Calculated properties

Ag$_2$HgGeTe$_4$ (I-42m, no. 121), +1.5% biaxial strain in the (100) plane / DFT (PBEsol) (remark: without LO-TO splitting) / highest optical phonon frequency at Γ 213 cm⁻¹
LaNi$_3$Ag$_2$ (Cmmm, no. 65) / r2SCAN meta-GGA / intrinsic resistivity at 300 K 20.3 μΩ·cm
ZnAl$_2$SeTe$_3$ (P1, no. 1), -0.75% uniaxial strain along [001] / DFT (PBEsol) / strain energy per atom 0.275 meV/atom / uniaxial normal stress (compression negative) -0.415 GPa
Cu$_2$HgSiSe$_4$ (I-42m, no. 121), -3% biaxial strain in the (001) plane / DFT (PBEsol) / strain energy per atom 9.211 meV/atom / avg. in-plane stress (+ = tension) -2.293 GPa
Pd$_2$InAl (P6$_3$/mmc, no. 194) / MACE-MPA-0 (machine-learned potential) / VRH shear modulus G 36.70 GPa / Young's modulus (Voigt–Reuss–Hill average) 98.74 GPa / relative energy vs. the P4/mmm polymorph 66.83 meV/atom / Voigt-Reuss-Hill Poisson ratio ν$_{VRH}$ 0.345 / longitudinal acoustic velocity (polycrystalline average) 4.278 km/s / transverse elastic wave velocity in the polycrystal 2.080 km/s
ScIn$_2$AlO$_6$ (C2/m, no. 12) / r2SCAN meta-GGA / directionally averaged hole effective mass (harmonic mean) 1.391 m₀
TaRuNiCu (Pmmm), -2.4% biaxial strain in the (001) plane, other dimensions held / PET-OMat-S (machine-learned potential) / strain energy per atom 27.90 meV/atom / avg. in-plane stress (+ = tension) -14.79 GPa
MoPd$_4$ (R-3m, no. 166), -1.5% biaxial strain in the (0001) plane / SevenNet-0 (machine-learned potential) / average volume per atom 15.2 Å3/atom